First-principles data

According to DFT (r2SCAN), an O atom (bonded to 1 In, 1 Ga and 1 Zn; 2.82 Å from the defect) at interstitial H (charge +1; as a hydroxyl; nearest metals In at 2.5 Å, In at 2.7 Å, In at 2.7 Å, Ga at 2.7 Å and Ga at 2.8 Å) in non-crystalline InGaZnO4 (remark: not checked against measurements; a learned potential made the glass; without the cell's charged background, about 0.2 eV higher per unit of positive charge; with the core hole its sign may differ) has an initial-state O 1s core-level binding energy shift relative to the O average in the defect-free film of -0.32 eV and an initial-state contribution to the O 1s binding energy shift, referenced to the same atom with no defect present of 0.07 eV.